crystal & space group & method & remark & result & experiment \\
\hline
tetragonal LaBaSe$_2$F & No. 129 & HSE & - & optical permittivity ε$_{opt}$ 4.85; refractive index (RI) 2.20; refractive index anisotropy (Δn) 0.063; electronic zero-frequency reflectivity R(0) 0.141; electronic polarizability 18.8 Å³ per formula unit & - \\
layered perovskite Nb$_2$Sr$_2$O$_7$ & No. 36 & r²SCAN & - & optical permittivity ε$_{opt}$ 4.36; ionic dielectric constant 44.6; refractive index (RI) 2.09; refractive index anisotropy (Δn) 0.129; electronic zero-frequency reflectivity R(0) 0.124; electronic polarizability 19.3 Å³ per formula unit & refractive index 2.06 (at 589 nm, least principal value) \\
orthorhombic Sr$_2$C$_3$ & No. 43 & r²SCAN & - & optical permittivity ε$_{opt}$ 6.12; ionic dielectric constant 6.87; refractive index (RI) 2.47; refractive index anisotropy (Δn) 0.516; electronic zero-frequency reflectivity R(0) 0.180; electronic polarizability 14.2 Å³ per formula unit & - \\
orthorhombic TlRbF$_4$ & No. 57 & r²SCAN & has imaginary modes & optical permittivity ε$_{opt}$ 2.37; ionic dielectric constant 6.33; refractive index (RI) 1.54; refractive index anisotropy (Δn) 0.012; electronic zero-frequency reflectivity R(0) 0.045; electronic polarizability 8.15 Å³ per formula unit & - \\
triclinic VBiPbO$_5$ & No. 2 & HSE & - & optical permittivity ε$_{opt}$ 4.59; refractive index (RI) 2.14; refractive index anisotropy (Δn) 0.115; electronic zero-frequency reflectivity R(0) 0.132; electronic polarizability 16.8 Å³ per formula unit & - \\
SrY2O4 & Fd-3m & HSE & - & optical permittivity ε$_{opt}$ 3.30; refractive index (RI) 1.82; refractive index anisotropy (Δn) 0.000; electronic zero-frequency reflectivity R(0) 0.084; electronic polarizability 12.1 Å³ per formula unit & - \\
orthorhombic HfZnSr$_2$S$_5$ & No. 36 & HSE & - & optical permittivity ε$_{opt}$ 5.47; refractive index (RI) 2.34; refractive index anisotropy (Δn) 0.182; electronic zero-frequency reflectivity R(0) 0.161; electronic polarizability 29.3 Å³ per formula unit & - \\
stannite GaZn$_2$CuSe$_4$ & No. 121 & r²SCAN & - & optical permittivity ε$_{opt}$ 7.69; ionic dielectric constant 2.73; refractive index (RI) 2.77; refractive index anisotropy (Δn) 0.024; electronic zero-frequency reflectivity R(0) 0.221; electronic polarizability 29.4 Å³ per formula unit & - \\